DFT results

According to RPBE on r²SCAN geometries, Ni substituting for N (Ni$_{N}$) in hexagonal tantalum mononitride in P$\bar{6}$m2, no. 187 (rich limits set by the pure elements or spontaneous vacancies, ignoring other compounds) (remark: not checked against measurements; may not be converged with the cell's size) has a dissolution energy of Ni from bulk Ni (Ta-rich) of 5.10 eV and a dissolution energy of Ni from bulk Ni (N-rich) of 6.99 eV.

At the r2SCAN meta-GGA level, an O atom (bonded to 3 In; 3.08 Å from the defect) at interstitial H (charge -1; as a hydroxyl; nearest metals Zn at 2.4 Å, Ga at 2.5 Å, In at 2.5 Å, In at 3.0 Å and Ga at 3.2 Å) in amorphous 2:2:1 indium-gallium-zinc oxide (remark: not checked against measurements; a learned potential made the glass; it may ionize in a larger cell; metals trap two of the electrons, and in HSE06 such forms are almost never as stable as charge +1; without the cell's charged background, about 0.2 eV higher per unit of positive charge; with the core hole its sign may differ) shows a ΔE$_{B}$(O 1s, initial state) with respect to the pristine-film O average of 0.01 eV and an initial-state chemical shift of the O 1s XPS binding energy from the same atom's defect-free value of -0.10 eV.

At the r²SCAN+rVV10 level, a surface Ru atom (bonded to H, O and 9 Ru, and to N of the adsorbate; 0.9 Å below the adsorbate-free surface's top heavy atom) beside the adsorbed product of the step NH3 → NH2* + H* (NH3 dissociates at a bond to H) on O-precovered Ru(0001) (0.25 ML, hcp sites, 2×2) (coverage 0.99 per nm²) (remark: the product may have lower forms) shows a bond distance R(Ru–H) of 1.82 Å, a bond distance R(Ru–O) of 2.06 Å, a smallest bonded Ru–Ru distance of 2.59 Å, a length of the longest ruthenium–ruthenium bond of 2.91 Å and a surface–adsorbate Ru–N bond length of 2.14 Å.

At the HSE06 ΔSCF on r²SCAN+rVV10 geometries level, a Si atom (in C3H9O3Si; bonded to O and 2 C, and to O of the surface) of the adsorbed product of the step O-SiMe3* + O3 → O-SiMe2(OOOMe)* (earlier: SiMe3(NMe2) binds at O-H and loses NMe2 as HNMe2) on α-cristobalite SiO2(101) with 4.9 single silanols per nm² (coverage 0.61 per nm²) (remark: its lab check passed, but had no case like this; the product may have lower forms) shows a binding energy E$_{b}$ of the silicon 2p3/2 level with respect to the vacuum level of the surface without adsorbates (calibrated to one measured line) of 107.56 eV and a ΔE$_{B}$(Si 2p3/2) relative to the substrate line of -1.13 eV.

According to r²SCAN+rVV10, a tetragonal PbTiO$_{3}$(001) film (space group P4mm) between two short-circuited RuO$_{2}$-terminated SrRuO$_{3}$(001) electrodes (17 cation planes thick, ending in PbO, cubic perovskite SrRuO3 strained to fit the film, abrupt single-domain model, with Sr in place of all the outermost cations at its top interface) (remark: not checked against measurements; carriers spilled into the film in r2SCAN+rVV10, so barriers and fields reflect a pinned band edge, not the interface; sensitive to spin; a band edge is near the Fermi level in r2SCAN+rVV10, so carriers may spill into the film) has a ferroelectric modulation of the two-interface mean electron barrier (P↑ minus P↓) of -0.49 eV.

At the harmonic transition-state theory on RPBE//rev-vdW-DF2 level, the reaction Si(CH3)2(N(C(CH3)(NCH3))(CH3))* → Si(CH3)(N(C(CH3)(NCH3))(CH3))* + CH3* on Ir(111) (remark: only an estimate, as no saddle converged) shows a log₁₀ of the forward rate constant k$_{f}$ (s⁻¹) at 200 °C of 6.3, a log₁₀ of the forward rate constant k$_{f}$ (s⁻¹) at 300 °C of 7.4, a log₁₀ of the forward rate constant k$_{f}$ (s⁻¹) at 400 °C of 8.1 and a log10 of the reverse rate constant in s⁻¹ at 300 °C, per site at unit coverages of 1.7.

According to r²SCAN+rVV10, a Cl atom (in ClMoO2; bonded to Mo) of the adsorbed product of the step MoO2Cl2 → MoO2Cl* + Cl* on bare W(110) (coverage 0.88 per nm²) (remark: the product may have lower forms) has a bond distance R(Cl–Mo) of 2.29 Å and a height relative to the topmost heavy atom of the surface before adsorption of 3.9 Å.

At the LAK on r²SCAN geometries level, an O atom (bonded to 1 In, 1 Ga and 1 Zn; 3.48 Å from the defect) at an O vacancy holding one H (charge -1; as H on metal; the missing O was bonded to 2 In and 1 Ga; nearest metals Zn at 1.7 Å, In at 2.0 Å, In at 2.5 Å, Zn at 3.0 Å and Ga at 3.5 Å) in InGaZnO$_{4}$ quenched into the amorphous state at 270 K ps⁻¹ (remark: such values missed their lab check; a learned potential made the glass; it may ionize in a larger cell; metals trap two of the electrons, and in HSE06 such forms are almost never as stable as charge +1; the sign means little, as η is near 1) shows a ¹⁷O QCC (C_Q) of 3.59 MHz.

At the DD-r²SCAN level, an O interstitial (O$_{i}$) in monoclinic ordered Hf$_{0.5}$Zr$_{0.5}$O$_{2}$ in Pc, no. 7 (an ordered alloy, in its lowest form at each charge) (remark: not checked against measurements) shows a relaxation volume ΔV$_{rel}$ of the 0 charge state of 6.1 Å^3, a strain derivative of the formation energy in charge state 0 under tensile biaxial strain in the (001) plane of -31 meV/% and a slope of defect formation energy vs. axial tensile strain, uniaxial stress in the [100] direction, q = 0 of -16 meV/%.

According to HSE06-D3(BJ)//r²SCAN+rVV10 with a CCSD(T) cluster correction, the reaction PCl3(g) → PCl2* + Cl* (dissociative adsorption) at two bonded surface atoms (bare Si and bare Si) on otherwise H-saturated Si(110) (1.25 nm² cell) (remark: not checked against measurements) has a pre-reaction adsorption energy, negative when bound of -0.63 eV and an E$_{rxn}$ (product vs. separated reactants) of -3.24 eV.

According to HSE06 (partly with r²SCAN force constants) + T-matrix and Boltzmann transport, a Fe interstitial (Fe$_{i}$) in 4H-silicon carbide (4H polytype, neutral, 2 unpaired electrons, 1e20 defects/cm³, 300 K, relaxation-time approximation) (remark: the same calculation in r2SCAN missed its lab check; leaves out scattering by the defect's spin or reorientation; from a small supercell, whose images affect the defect strongly) has a frequency up to which the spectral thermal conductivity integrates to 50% of κ$_{lat}$ of 2.1 THz and a phonon MFP at 50% thermal conductivity accumulation of 1500 nm.

According to ωB97M-V//ωB97X-D3(BJ), the reaction SnH$_{2}$(CF$_{3}$)(g) + e⁻ → SnH(CF$_{3}$)(g) + H⁻(g) (remark: not checked against measurements) has a thermochemical threshold at 0 K of 1.13 eV.

According to BEEF-vdW on rescaled rev-vdW-DF2 geometries, a substitutional Si atom in the top layer of Mo(100) (remark: the same calculation in rev-vdW-DF2 missed its lab check on pure metals) has a substitution energy of Si for Mo relative to bulk Si and bulk Mo of -1.58 eV and a solute segregation energy (zero at the corresponding site 4.6 Å deep, negative where this site is more stable) of -1.48 eV.

According to DFT (PBEsol), Zn on Rh's site in Rh in Fm-3m (remark: this method missed its lab check) has a formation energy change ΔE$_{form}$ for a -1.5% hydrostatic change in cell volume of -7 meV, a formation energy change ΔE$_{form}$ for a +1.5% hydrostatic change in cell volume of 2 meV, a ΔE$_{f}$ at -2% biaxial strain in the (111) plane of -38 meV, a ΔE$_{f}$ at +2% biaxial strain in the (111) plane of -18 meV, a formation energy relative to the unstrained crystal at -1% strain under [100] uniaxial stress of -4 meV and a formation energy relative to the unstrained crystal at +1% strain under [100] uniaxial stress of -2 meV.

At the harmonic transition-state theory on RPBE//rev-vdW-DF2 level, the dissociation step *CHC → *CH + *C on the (0001) facet of Co shows a log₁₀ of the forward rate constant k$_{f}$ (s⁻¹) at 200 °C of -2.4, a log₁₀ of the forward rate constant k$_{f}$ (s⁻¹) at 300 °C of 0.3, a log₁₀ of the forward rate constant k$_{f}$ (s⁻¹) at 400 °C of 2.2 and a log10 of the reverse rate constant in s⁻¹ at 300 °C, per site at unit coverages of 6.0.

According to B3LYP-D4/C-PCM, the third saddle point along the reaction coordinate for Si–O cleavage by H$_{2}$F$_{3}$⁻ in water (SiO$_{2}$ modeled as a Si(OSiH$_{3}$)F$_{2}$-OSiH$_{3}$ cluster) (3 further explicit waters, etchant at 1 mol/L, associative path; at this point: H transfer) has a Si–O(leaving group) distance of 1.845 Å and an imaginary frequency (absolute value) of 467 cm-1.

At the rev-vdW-DF2 with HSE06 band edges level, Y substituting for Ga (Y$_{Ga}$) in gallium(III) arsenide (with the pure elements as reservoirs) (remark: not checked against measurements) shows a formation energy with the Fermi level at midgap of -0.05 eV and a favoured charge state with the Fermi energy at the middle of the band gap of 0.00 e.

According to DFT-LDA, In- and Ta-codoped o-Hf$_{0.5}$Zr$_{0.5}$O$_{2}$ (Pca2₁), In at 6.25% and Ta at 6.25% of the cation sublattice (stress-free, one quasi-random Hf14Zr14In2Ta2O64 cell, single domain, axis 1 the long one and 3 along the polarization as counted from fluorite) (remark: not checked against measurements) has an elastic tensor component C$_{44}$ of 89 GPa, an elastic tensor component C$_{55}$ of 93 GPa and an elastic tensor component C$_{66}$ of 132 GPa.

According to RPBE//r²SCAN+rVV10, the reaction Ni* + 2 Cl* + DME(g) → Ni vacancy + NiCl2(DME)(g) (DME = 1,2-dimethoxyethane) at a top Ni atom (originally bonded to 5 Cl) on (10$\bar{1}$4) NiCl$_{2}$ (1.44 nm² cell) (remark: not checked against measurements) has a ΔE$_{rxn}$ per atom removed (overall reaction) of 1.04 eV.

At the r²SCAN + Boltzmann transport with a constant mean free path level, cubic LiIrIn$_{2}$ in Fm$\bar{3}$m, no. 225 (r2SCAN structure) (remark: this method missed its lab check) shows an apparent Hall density at T = 295 K based on the magnitude of the average R$_{H}$ of 8.75 ×10²² cm⁻³ and a μ$_{H}$(295 K) per nm of mean free path of 0.731 cm2/V·s.

According to B3LYP-D4/C-PCM with no outer waters, [B(C$_{2}$O$_{4}$)(OH)$_{2}$]- in aqueous media (tetrahedral, singlet, ligand bound by 2 carboxyl O; ligand, in any protonation state: oxalate) has a max. harmonic vib. freq. of 3826 cm-1.

At the r2SCAN meta-GGA level, an O atom (bonded to 4 In; 2.94 Å from the defect) (the higher in shift of 2 such) at interstitial H (charge +1; as a hydroxyl; nearest metals In at 2.5 Å, In at 2.6 Å, In at 2.8 Å, Ga at 3.1 Å and In at 3.1 Å) in amorphous 4:1:1 indium-gallium-zinc oxide (remark: not checked against measurements; a learned potential made the glass; without the cell's charged background, about 0.2 eV higher per unit of positive charge; with the core hole its sign may differ) shows a ΔE$_{B}$(O 1s, initial state) with respect to the pristine-film O average of -0.10 eV and an initial-state chemical shift of the O 1s XPS binding energy from the same atom's defect-free value of 0.21 eV.

According to HSE06 ΔSCF on r²SCAN geometries, an O atom (neighbours Ga at 1.80 Å (which has 4 O), Zn at 1.88 Å (4 O), Zn at 1.93 Å (5 O)) in non-crystalline Ga-Zn oxide of metal composition Ga:Zn = 1:2 (defect-free, quenched sample 2) (remark: not checked against measurements; a learned potential made the glass) has an O 1s core-level binding energy shift relative to the O average in the defect-free film of -0.48 eV.

At the HSE06 hybrid DFT level, molybdenum vacancy in free-standing single-layer 2H-MoS$_{2}$ (remark: a charge is only barely stable) shows a largest stable q (signed) of 1 e and a stable charge state, min. of -2 e.